Calculated properties

PBEsol predicts that InAlS2 [C2/c] has an E_form of -0.8 eV atom⁻¹.

r²SCAN+rVV10 gives Lu2O6W [I-42m, tetragonal] an E_form of -3.2 eV atom⁻¹.

r²SCAN+rVV10 predicts that Al2NiSi [P6_3/mmc, hexagonal] has an E_form of -0.1 eV atom⁻¹.

PBEsol gives KRhSe2 [R-3m, rhombohedral] an E_form of -0.7 eV atom⁻¹.

PBEsol gives Cd2InNaS2Se2 [Fmm2, orthorhombic] an E_form of -0.7 eV atom⁻¹.

r²SCAN predicts that AlC2W [P3m1, trigonal] has an E_form of 0.2 eV atom⁻¹.

HSE06 gives ordered Mg0.5Zn0.5Se [I-42d, tetragonal] an E_form of -1.1 eV atom⁻¹.

r²SCAN predicts that MgHg2BeZn2S6 [Cm] has an E_form of -0.9 eV atom⁻¹.

PBEsol predicts that Al9HfNbTa [Fmm2, orthorhombic] has an E_form of -0.4 eV atom⁻¹.

optB86b-vdW gives HfMgPtRh [I-4m2, tetragonal] an E_form of -0.9 eV atom⁻¹.

PET-OMAD-S (machine-learned potential) predicts that Al5P2As2Sb [R3m] has an E_form of -0.4 eV atom⁻¹.

LDA gives ZrTi2CdIn2 [I4/mmm] (remark: doubtful: it includes the strain energy of another functional's geometry) an E_form of -0.2 eV atom⁻¹.